Simulation summary

DFT (PBEsol) predicts that the band of the rock of CH3 bonded to Si (mixed with the motion of the slab's own bonds; antisymmetric Si-C stretch of CH3 bonded to Si; the 3rd highest in wavenumber of 3 such; one mode per cell) at the reacting site after the step O-H* + O-SiMe2(NMe2)* → (O)2SiMe2* + HNMe2 (earlier: SiMe2(NMe2)2 binds at O-H and loses NMe2 as HNMe2) on amorphous SiO2 with 4.1 OH per nm² (1.5 nm² cell) (remark: not checked against measurements; one small patch, and a learned potential made the glass; the product may have lower forms; less sure, as it couples to atoms that were held) has an infrared intensity (per cell, field normal to the surface) of 0.0 km/mol.

DFT (PBEsol) gives the band of the antisymmetric deformation of CH3 bonded to C (mixed with the scissor of CH2 bonded to C and N; antisymmetric deformation of CH3 bonded to N; 7 modes per cell) at the reacting site after the step O-H* + Hf(NEtMe)4 → O-Hf(NEtMe)3* + HNEtMe on Si(100)-(2×1) with 0.5 ML OH and 0.5 ML H (one of each on every dimer, OH all on one side of the row) (A_cell = 1.2 nm²) (remark: not checked against measurements; the product may have lower forms) an infrared intensity (per cell, field normal to the surface) of 15 km/mol.

DFT (PBEsol) gives the band of the symmetric C-H stretch of CH2 bonded to C and Si (one mode per cell) at the reacting site after the step N-H* + Si(nPr)Cl3 → N-Si(nPr)Cl2* + HCl on β-Si3N4(0001) with 6.0 NH2 and 6.0 NH per nm² (1.5 nm² cell) (remark: not checked against measurements; the product may have lower forms; rough, from few k-points) an infrared intensity (per cell, summed over both in-plane directions) of 5.9 km/mol.

DFT (PBEsol) gives the band of the umbrella of CH3 bonded to C (2 modes per cell) at the reacting site after the step O-H* + Hf(MeCp)2Me(OMe) → O-Hf(MeCp)2(OMe)* + CH4 on hydroxyl-covered (0001) face of alpha-Al2O3 with 15.3 bridged OH groups/nm² (A_cell = 1.4 nm²) (remark: not checked against measurements; the product may have lower forms; rough, from few k-points) an infrared intensity (per cell, summed over both in-plane directions) of 1.5 km/mol.